ordered W0.5Mo0.5Se2, 2D sheet
functional: revTPSS
electron affinity: 3.84 eV

ordered Sn0.5Ge0.5F4, 2D sheet, on the lattice of TiSnF8
functional: PBE
remark: doubtful
electron affinity: 6.69 eV

molybdenum diselenide, 2D sheet, -1% biaxial strain in its plane
functional: r2SCAN
electron affinity: 3.89 eV

InSbSeTe2, sheet
functional: HSEsol
remark: doubtful
electron affinity: 4.81 eV